Simulation summary

| Formula | Space group | Theory | Remark | Result |
|---|---|---|---|---|
| TaMoZn4 | F-43m | DFT (r2SCAN) | metallic, and in good metals electrons carry most of the heat | κ_e (Wiedemann–Franz, 300 K) 23 W/m·K; Pugh's ratio B/G 1.62; longitudinal wave velocity 5.54 km s⁻¹; shear wave velocity 3.22 km s⁻¹; average sound velocity 3.57 km s⁻¹; Debye characteristic temperature 441 K; κ_L,min 1.1 W/m·K |
| InPd2La2 | P4/mbm | DFT (r2SCAN) | metallic, and in good metals electrons carry most of the heat | κ_e (Wiedemann–Franz, 300 K) 13 W/m·K; Pugh's ratio B/G 2.73; longitudinal wave velocity 3.72 km s⁻¹; shear wave velocity 1.85 km s⁻¹; average sound velocity 2.07 km s⁻¹; Debye characteristic temperature 211 K; κ_L,min 0.48 W/m·K |
| Al3Y5C4 | P4/mbm | DFT (r2SCAN) | metallic, and in good metals electrons carry most of the heat | κ_e (Wiedemann–Franz, 300 K) 7.7 W/m·K; Pugh's ratio B/G 1.37; longitudinal wave velocity 6.83 km s⁻¹; shear wave velocity 4.15 km s⁻¹; average sound velocity 4.58 km s⁻¹; Debye characteristic temperature 526 K; κ_L,min 1.3 W/m·K |
| Al3CuMg3Ge2 | P-62m | DFT (r2SCAN) | metallic, and in good metals electrons carry most of the heat | κ_e (Wiedemann–Franz, 300 K) 34 W/m·K; Pugh's ratio B/G 1.67; longitudinal wave velocity 5.97 km s⁻¹; shear wave velocity 3.45 km s⁻¹; average sound velocity 3.83 km s⁻¹; Debye characteristic temperature 441 K; κ_L,min 1.1 W/m·K |
| B2 AuMg | Pm-3m | DFT (r2SCAN) | metallic, and in good metals electrons carry most of the heat | κ_e (Wiedemann–Franz, 300 K) 130 W/m·K; Pugh's ratio B/G 2.76; longitudinal wave velocity 3.62 km s⁻¹; shear wave velocity 1.79 km s⁻¹; average sound velocity 2.01 km s⁻¹; Debye characteristic temperature 230 K; κ_L,min 0.59 W/m·K |
| Cu2SbTe | P-6m2 | DFT (r2SCAN) | metallic, and in good metals electrons carry most of the heat | κ_e (Wiedemann–Franz, 300 K) 49 W/m·K; Pugh's ratio B/G 3.30; longitudinal wave velocity 3.90 km s⁻¹; shear wave velocity 1.81 km s⁻¹; average sound velocity 2.04 km s⁻¹; Debye characteristic temperature 224 K; κ_L,min 0.57 W/m·K |
| Pd6TaMg | P4/mmm | DFT (r2SCAN) | metallic, and in good metals electrons carry most of the heat | κ_e (Wiedemann–Franz, 300 K) 53 W/m·K; Pugh's ratio B/G 2.31; longitudinal wave velocity 4.87 km s⁻¹; shear wave velocity 2.55 km s⁻¹; average sound velocity 2.85 km s⁻¹; Debye characteristic temperature 343 K; κ_L,min 0.90 W/m·K |
| Hf3C2N | P-3m1 | DFT (r2SCAN) | metallic, and in good metals electrons carry most of the heat | κ_e (Wiedemann–Franz, 300 K) 72 W/m·K; Pugh's ratio B/G 1.27; longitudinal wave velocity 6.35 km s⁻¹; shear wave velocity 3.93 km s⁻¹; average sound velocity 4.34 km s⁻¹; Debye characteristic temperature 561 K; κ_L,min 1.5 W/m·K |
| NbRh2Pd | P4/mmm | DFT (r2SCAN) | metallic, and in good metals electrons carry most of the heat | κ_e (Wiedemann–Franz, 300 K) 37 W/m·K; Pugh's ratio B/G 2.08; longitudinal wave velocity 6.03 km s⁻¹; shear wave velocity 3.26 km s⁻¹; average sound velocity 3.64 km s⁻¹; Debye characteristic temperature 442 K; κ_L,min 1.2 W/m·K |
| Ga2NiPr | Cmmm | DFT (r2SCAN) | metallic, and in good metals electrons carry most of the heat | κ_e (Wiedemann–Franz, 300 K) 19 W/m·K; Pugh's ratio B/G 1.79; longitudinal wave velocity 4.77 km s⁻¹; shear wave velocity 2.70 km s⁻¹; average sound velocity 3.00 km s⁻¹; Debye characteristic temperature 334 K; κ_L,min 0.79 W/m·K |
| RhZr4Si | I422 | DFT (r2SCAN) | metallic, and in good metals electrons carry most of the heat | PBEsol Wiedemann-Franz electronic thermal conductivity κ_el at 300 K 7.5 W/m·K; Pugh's ratio B/G 3.60; longitudinal wave velocity 5.08 km s⁻¹; shear wave velocity 2.29 km s⁻¹; average sound velocity 2.58 km s⁻¹; Debye characteristic temperature 285 K; κ_L,min 0.74 W/m·K |
| CuCa2Ge2 | C2/m | DFT (r2SCAN) | metallic, and in good metals electrons carry most of the heat | κ_e (Wiedemann–Franz, 300 K) 24 W/m·K; Pugh's ratio B/G 1.38; longitudinal wave velocity 5.16 km s⁻¹; shear wave velocity 3.13 km s⁻¹; average sound velocity 3.46 km s⁻¹; Debye characteristic temperature 372 K; κ_L,min 0.83 W/m·K |
| Hf4GaGeC2 | P-6m2 | DFT (r2SCAN) | metallic, and in good metals electrons carry most of the heat | κ_e (Wiedemann–Franz, 300 K) 30 W/m·K; Pugh's ratio B/G 1.44; longitudinal wave velocity 5.15 km s⁻¹; shear wave velocity 3.09 km s⁻¹; average sound velocity 3.42 km s⁻¹; Debye characteristic temperature 404 K; κ_L,min 0.99 W/m·K |
| AlIr7 | Fm-3m | DFT (r2SCAN) | metallic, and in good metals electrons carry most of the heat | κ_e (Wiedemann–Franz, 300 K) 83 W/m·K; Pugh's ratio B/G 1.70; longitudinal wave velocity 5.52 km s⁻¹; shear wave velocity 3.17 km s⁻¹; average sound velocity 3.52 km s⁻¹; Debye characteristic temperature 434 K; κ_L,min 1.1 W/m·K |
| CuEuSb | P6_3/mmc | DFT (r2SCAN) | metallic, and in good metals electrons carry most of the heat | PBEsol Wiedemann-Franz electronic thermal conductivity κ_el at 300 K 22 W/m·K; Pugh's ratio B/G 1.50; longitudinal wave velocity 3.74 km s⁻¹; shear wave velocity 2.22 km s⁻¹; average sound velocity 2.46 km s⁻¹; Debye characteristic temperature 252 K; κ_L,min 0.54 W/m·K |
| Sc2MgAl | Fm-3m | DFT (r2SCAN) | metallic, and in good metals electrons carry most of the heat | κ_e (Wiedemann–Franz, 300 K) 34 W/m·K; Pugh's ratio B/G 1.45; longitudinal wave velocity 6.81 km s⁻¹; shear wave velocity 4.08 km s⁻¹; average sound velocity 4.52 km s⁻¹; Debye characteristic temperature 489 K; κ_L,min 1.1 W/m·K |
| ZnRh2Zr | Fm-3m | DFT (r2SCAN) | metallic, and in good metals electrons carry most of the heat | κ_e (Wiedemann–Franz, 300 K) 50 W/m·K; Pugh's ratio B/G 2.64; longitudinal wave velocity 5.42 km s⁻¹; shear wave velocity 2.72 km s⁻¹; average sound velocity 3.05 km s⁻¹; Debye characteristic temperature 365 K; κ_L,min 0.98 W/m·K |
| Ga2NiY | Cmcm | DFT (r2SCAN) | metallic, and in good metals electrons carry most of the heat | κ_e (Wiedemann–Franz, 300 K) 32 W/m·K; Pugh's ratio B/G 1.80; longitudinal wave velocity 5.01 km s⁻¹; shear wave velocity 2.83 km s⁻¹; average sound velocity 3.14 km s⁻¹; Debye characteristic temperature 363 K; κ_L,min 0.89 W/m·K |
| LaMg4Ga3 | P4/mmm | DFT (r2SCAN) | metallic, and in good metals electrons carry most of the heat | κ_e (Wiedemann–Franz, 300 K) 48 W/m·K; Pugh's ratio B/G 1.39; longitudinal wave velocity 5.09 km s⁻¹; shear wave velocity 3.09 km s⁻¹; average sound velocity 3.41 km s⁻¹; Debye characteristic temperature 360 K; κ_L,min 0.79 W/m·K |
| RhLaCa2 | Cmcm | DFT (r2SCAN) | metallic, and in good metals electrons carry most of the heat | κ_e (Wiedemann–Franz, 300 K) 12 W/m·K; Pugh's ratio B/G 1.76; longitudinal wave velocity 3.40 km s⁻¹; shear wave velocity 1.94 km s⁻¹; average sound velocity 2.15 km s⁻¹; Debye characteristic temperature 202 K; κ_L,min 0.40 W/m·K |
| AlCo2Si2 | P-3m1 | DFT (r2SCAN) | metallic, and in good metals electrons carry most of the heat | κ_e (Wiedemann–Franz, 300 K) 87 W/m·K; Pugh's ratio B/G 1.74; longitudinal wave velocity 7.91 km s⁻¹; shear wave velocity 4.51 km s⁻¹; average sound velocity 5.02 km s⁻¹; Debye characteristic temperature 652 K; κ_L,min 1.8 W/m·K |
| RhPt2Zn | P4/mmm | DFT (r2SCAN) | metallic, and in good metals electrons carry most of the heat | κ_e (Wiedemann–Franz, 300 K) 76 W/m·K; Pugh's ratio B/G 2.86; longitudinal wave velocity 4.62 km s⁻¹; shear wave velocity 2.26 km s⁻¹; average sound velocity 2.53 km s⁻¹; Debye characteristic temperature 310 K; κ_L,min 0.86 W/m·K |
| W5V3 | P4/mmm | DFT (r2SCAN) | metallic, and in good metals electrons carry most of the heat | κ_e (Wiedemann–Franz, 300 K) 140 W/m·K; Pugh's ratio B/G 2.76; longitudinal wave velocity 5.20 km s⁻¹; shear wave velocity 2.57 km s⁻¹; average sound velocity 2.89 km s⁻¹; Debye characteristic temperature 350 K; κ_L,min 0.95 W/m·K |
| CuPdS2 | Pmna | DFT (r2SCAN) | metallic, and in good metals electrons carry most of the heat | κ_e (Wiedemann–Franz, 300 K) 24 W/m·K; Pugh's ratio B/G 6.34; longitudinal wave velocity 4.67 km s⁻¹; shear wave velocity 1.69 km s⁻¹; average sound velocity 1.92 km s⁻¹; Debye characteristic temperature 216 K; κ_L,min 0.64 W/m·K |
| MoNbN | P4/nmm | DFT (r2SCAN) | metallic, and in good metals electrons carry most of the heat | κ_e (Wiedemann–Franz, 300 K) 52 W/m·K; Pugh's ratio B/G 1.77; longitudinal wave velocity 7.68 km s⁻¹; shear wave velocity 4.36 km s⁻¹; average sound velocity 4.85 km s⁻¹; Debye characteristic temperature 624 K; κ_L,min 1.7 W/m·K |
| In2Au4La | I4/mmm | DFT (r2SCAN) | metallic, and in good metals electrons carry most of the heat | κ_e (Wiedemann–Franz, 300 K) 28 W/m·K; Pugh's ratio B/G 3.50; longitudinal wave velocity 3.31 km s⁻¹; shear wave velocity 1.50 km s⁻¹; average sound velocity 1.70 km s⁻¹; Debye characteristic temperature 183 K; κ_L,min 0.46 W/m·K |
| Zr4AgZn | P4/mmm | DFT (r2SCAN) | metallic, and in good metals electrons carry most of the heat | κ_e (Wiedemann–Franz, 300 K) 12 W/m·K; Pugh's ratio B/G 2.44; longitudinal wave velocity 4.76 km s⁻¹; shear wave velocity 2.45 km s⁻¹; average sound velocity 2.75 km s⁻¹; Debye characteristic temperature 297 K; κ_L,min 0.71 W/m·K |
| Ir2HfY | P4/mmm | DFT (r2SCAN) | metallic, and in good metals electrons carry most of the heat | κ_e (Wiedemann–Franz, 300 K) 32 W/m·K; Pugh's ratio B/G 2.87; longitudinal wave velocity 4.13 km s⁻¹; shear wave velocity 2.01 km s⁻¹; average sound velocity 2.26 km s⁻¹; Debye characteristic temperature 254 K; κ_L,min 0.64 W/m·K |
| Al3SrSi | I4mm | DFT (r2SCAN) | metallic, and in good metals electrons carry most of the heat | κ_e (Wiedemann–Franz, 300 K) 38 W/m·K; Pugh's ratio B/G 1.78; longitudinal wave velocity 5.90 km s⁻¹; shear wave velocity 3.35 km s⁻¹; average sound velocity 3.72 km s⁻¹; Debye characteristic temperature 400 K; κ_L,min 0.91 W/m·K |
| Pd3Si | C2/m | DFT (r2SCAN) | metallic, and in good metals electrons carry most of the heat | PBEsol Wiedemann-Franz electronic thermal conductivity κ_el at 300 K 31 W/m·K; Pugh's ratio B/G 3.23; longitudinal wave velocity 4.81 km s⁻¹; shear wave velocity 2.25 km s⁻¹; average sound velocity 2.54 km s⁻¹; Debye characteristic temperature 310 K; κ_L,min 0.87 W/m·K |
| Ga3NiSr | I4mm | DFT (r2SCAN) | metallic, and in good metals electrons carry most of the heat | κ_e (Wiedemann–Franz, 300 K) 39 W/m·K; Pugh's ratio B/G 1.94; longitudinal wave velocity 4.44 km s⁻¹; shear wave velocity 2.45 km s⁻¹; average sound velocity 2.73 km s⁻¹; Debye characteristic temperature 304 K; κ_L,min 0.73 W/m·K |
| Zn3AuCa | I4mm | DFT (r2SCAN) | metallic, and in good metals electrons carry most of the heat | PBEsol Wiedemann-Franz electronic thermal conductivity κ_el at 300 K 51 W/m·K; Pugh's ratio B/G 3.86; longitudinal wave velocity 3.55 km s⁻¹; shear wave velocity 1.56 km s⁻¹; average sound velocity 1.76 km s⁻¹; Debye characteristic temperature 196 K; κ_L,min 0.52 W/m·K |